When ZrAl3 [I4/mmm] (D0₂₃ structure, uniaxial tension along [110], all other stresses relaxed) is calculated with r²SCAN, the deformation energy ΔE at 15% strain in tension is 183.2 meV/atom, the deformation energy ΔE at 17.5% strain in tension is 229.7 meV/atom and the deformation energy ΔE at 20% strain in tension is 275.8 meV/atom.

When an N atom (in C2H6N; bonded to H and 2 C, and to Al of the surface) of reacted Sn(NMe2)4 (split into C4H12N2Sn (on Al and N), C2H6N (on Al and N) and C2H6N (on Al)) on bare, unpassivated (10-10) AlN (adsorption density 0.59 nm⁻²) is calculated with PBEsol ΔSCF on r2SCAN+rVV10 geometries (remark: its lab check passed, but had no case like this; other products may be lower), the EB(N 1s) (adsorbate-free surface E_vac = 0, calibrated to one experimental line) is 405.36 eV and the nitrogen 1s core-electron binding energy shift (ΔCEBE) from the same level in the substrate is 4.00 eV.

We ran r2SCAN+rVV10//rev-vdW-DF2 on an adlayer of dmap on Al-terminated Ni2Al3(10-11) (1.21 nm² cell, dmap: 1-dimethylamino-2-propoxide) (remark: not checked against measurements) and found that its average formation energy per adsorbate at a coverage of 0.8 nm⁻², relative to gas-phase CH4, H2O, NH3 and H2 is 2.34 eV, its average formation energy per adsorbate at a coverage of 1.7 nm⁻², relative to gas-phase CH4, H2O, NH3 and H2 is 2.44 eV, its average formation energy per adsorbate at a coverage of 2.5 nm⁻², relative to gas-phase CH4, H2O, NH3 and H2 is 2.73 eV, its average formation energy per adsorbate at a coverage of 4.1 nm⁻², relative to gas-phase CH4, H2O, NH3 and H2 is 3.36 eV and its average formation energy per adsorbate at a coverage of 5.0 nm⁻², relative to gas-phase CH4, H2O, NH3 and H2 is 3.75 eV.

We ran r2SCAN-D4//ωB97X-D3(BJ) on the gas-phase dissociative ionization e⁻ + Se(NEt2)(OH) → Se(NEt2)⁺ + OH + 2 e⁻ (remark: not checked against measurements) and found that its Eth (thermochemical, 0 K) is 9.92 eV.

When atomic Si adlayer on Ir(100) (surface cell area 1.19 nm²) is calculated with rev-vdW-DF2, the work function for an areal density of 0.8 adsorbates per nm² is 5.65 eV, the mean net charge per adsorbate from Bader analysis, coverage 0.8 per nm² is 0.86 e, the work function for an areal density of 2.5 adsorbates per nm² is 5.38 eV, the mean net charge per adsorbate from Bader analysis, coverage 2.5 per nm² is 0.86 e, the work function for an areal density of 5.0 adsorbates per nm² is 5.00 eV and the mean net charge per adsorbate from Bader analysis, coverage 5.0 per nm² is 0.89 e.

We ran LAK on r2SCAN geometries on an O atom (bonded to 1 Ga and 2 Zn at 1.83 to 1.95 Å) in Ga-Zn-O in the amorphous phase (Ga:Zn at. ratio 1:2) (quenched structure 6, no defects) (remark: such values missed their lab check; a learned potential made the glass; the sign means little, as η is near 1) and found that its ¹⁷O quadrupole coupling C_Q (eQV_zz/h) is 4.06 MHz.

We ran RPBE on r2SCAN geometries on vacancy-mediated nickel diffusion in NbAl3 [I4/mmm] (at an Al lattice site with a paired Al vacancy, rich limits bounded by the pure elements or by spontaneously forming vacancies, no competing compounds included) (remark: the same calculation in r2SCAN missed its lab check; diffusion in real samples may be far faster) and found that its activation energy of diffusion with equilibrium vacancies, Nb-rich is 3.38 eV and its activation energy of diffusion with equilibrium vacancies, Al-rich is 3.94 eV.

When Al(CH3CH(CH2)CH3)3 adsorbed on Al/Ni-terminated NiAl(110) precovered with 2.4 Me-amd per nm² (1.64 nm² cell, Me-amd: N,N'-dimethylacetamidinate) is calculated with r2SCAN+rVV10//rev-vdW-DF2 (remark: the same calculation in rev-vdW-DF2 missed its lab check on clean surfaces; it may split as it lands), the surface binding energy of the adsorbate, Eb (negative if bound) is -0.76 eV.